DFT results

- Ge(111) with a single hydrogen atom chemisorbed on each first-layer germanium atom, etch step (*Ge)SiH2F + HF(g) → *GeH + SiH2F2(g) (HF breaking the last Si-Ge back bond), periodic slab with a lateral area of 1.25 nm²: RPBE//r²SCAN+rVV10 (remark: r2SCAN+rVV10 missed its lab check on barriers) energy barrier from the adsorbed reactants to the transition state 1.41 eV, transition-state energy relative to the separated reactants 1.36 eV, reverse activation barrier with respect to the adsorbed final state 2.50 eV
- non-crystalline In–Ga–Zn oxide with [In]:[Ga]:[Zn] = 1:1:4, In atom (bonded to 6 O; 2.86 Å from the defect) at interstitial H (charge +1; as a hydroxyl; nearest metals Zn at 2.3 Å, Ga at 2.6 Å, Ga at 2.7 Å, In at 2.9 Å and Zn at 2.9 Å): LAK on r²SCAN geometries (remark: such values missed their lab check, which had only other elements; a learned potential made the glass) ¹¹⁵In NMR quadrupolar coupling parameter C_Q 68 MHz
- a-GaZnO (Ga:Zn = 2:1), Ga atom (bonded to 4 O at 1.83 to 1.90 Å) (the highest in coupling of 3 such), sample 6, generated by quenching, no defect introduced: r²SCAN (remark: such values missed their lab check; a learned potential made the glass) ⁷¹Ga NMR quadrupolar coupling parameter C_Q 13.1 MHz, EFG asymmetry parameter η 0.86
- Sb at a Si site of the coincidence interface joining the (110) face of tetragonal MoSi₂ to the (110) face of bcc Ta, lowest-energy site, 1 solute atom per 1.06 nm², 3:7 coincidence of surface unit cells, 24.7° in-plane rotation, Ta strained by 1.4% and -3.1%: r²SCAN (remark: an idealized interface, with no sites tried inside the Ta) shortest Sb-Mo distance from the solute 2.63 angstrom, shortest Sb-Si distance from the solute 2.67 angstrom, shortest Sb-Ta distance from the solute 2.73 angstrom, atoms-in-molecules (AIM) charge of the Sb solute atom -0.33 e, Voronoi atomic volume of segregated Sb 15.4 Å^3
- the aqueous cleavage of the Zr-O bond of Zr(OH)3-OZr(OH)3 (a cluster model of ZrO2) by water, no further explicit waters, etchant at 1 mol/L, hydrolysis: ωB97M-V/SMD//B3LYP-D4 (remark: this method missed its lab check; includes the metal's uptake of water; the metal may hold too few waters; forms with a further bridge, which can be much lower, were left out) relative Gibbs energy of the pre-reactive complex (25 °C, separated reactants as zero) -16.3 kJ/mol, relative Gibbs free energy of the Zr–O cleavage TS at 25 °C (separated reactants = 0) 38.1 kJ/mol, Gibbs free energy of the product complex relative to the separated reactants at 25 °C 32.6 kJ/mol
- ZrO₂ in the polar orthorhombic Pca2_1 structure with Mg replacing 3.12% of the cations and O vacancies on 1.56% (compensating) and 1.56% (uncompensated) of the O sites, stress-free boundary conditions, one quasirandom Zr₃₁MgO₆₂ simulation cell, whole-cell polarization switching that swaps polar and spacer layers: DFT-LDA (remark: not checked against measurements) transition-state energy for polarization switching, relative to the initial polar state 38.1 meV per formula unit, end-point energy difference of the switching path (final minus initial) at fixed dopant arrangement 21.3 meV per formula unit, spontaneous polarization P_s (half the switched charge along c) 55.6 μC/cm2
- β-Si₃N₄(0001) with 6.0 × 10¹⁴ NH₂/cm² and 6.0 × 10¹⁴ NH/cm², etch step (*N)2HfF2 + HF(g) + H2O(g) → (*N)HfF3 + *NH + H2O(g) (HF breaking the Hf-N back bond, with H2O as the proton's relay; once the site has reacted with 1 HF; Hf in place of the reacting Si atom; the site also has a dative bond to *NH; the site also has a dative bond to *NH2), periodic slab with a lateral area of 1.50 nm²: r²SCAN+rVV10 (remark: not checked against measurements; other bonds change too) ΔE_r for the most favorable site identified (isolated reactants → isolated products) -1.50 eV
- CH₃C(ads) → CH₃(ads) + C(ads) on mixed-terminated (Co/Si) CoSi₂(110): rev-vdW-DF2 (remark: not checked against measurements) reaction energy for separately adsorbed reactants and products 0.78 eV